Computed values

According to PET-OMAD-S (machine-learned potential), MgY3Ga2 (P4/mmm) has a mean atomic volume of 23.3 Å3/atom.

At the HISS level, rhombohedral NaSc2BiO6 (R3, No. 146) shows a calculated band-gap energy of 3.94 eV.